Computed values

r²SCAN+rVV10 gives a Cl atom (in Cl3W; bonded to W; one of 3 alike) of the adsorbed product of the step WCl4* → WCl3* + Cl* (earlier: WCl5 dissociates at its bond to Cl) on clean Pt(111) surface (at a coverage of 0.94/nm²) (remark: the program warned about the relaxation's electronic state; the product may have lower forms) an internuclear distance of the chlorine-tungsten bond of 2.27 angstrom and a height h above the top non-H atom of the adsorbate-free slab of 3.3 angstrom.